Simulation summary

WSi2 (I4/mmm), stoichiometric crystal / PBEsol + transition-state theory with r2SCAN vibrations (remark: the same calculation in r2SCAN missed its lab check on diffusion in compounds; a lower path may exist; may not be converged with the cell's size) / local Arrhenius slope −kB ∂ln D/∂(1/T) at 300 °C for net-transport, non-tracer D of W along c 8.31 eV / base-10 logarithm of the net-transport diffusion coefficient of tungsten along [001], as distinct from its tracer value, in cm²/s at 100 °C -110.2 / base-10 logarithm of the net-transport diffusion coefficient of tungsten along [001], as distinct from its tracer value, in cm²/s at 300 °C -71.0 / base-10 logarithm of the net-transport diffusion coefficient of tungsten along [001], as distinct from its tracer value, in cm²/s at 400 °C -60.2